DFT results

Hf3ZrN4 (Pm-3m) | DFT (LDA) | D(E) averaged from about 0.2 eV below to about 0.2 eV above EF: 0.311 states/eV per atom
half-Heusler SnInLi | DFT (LDA) | D(E) averaged from about 0.2 eV below to about 0.2 eV above EF: 0.061 states/eV per atom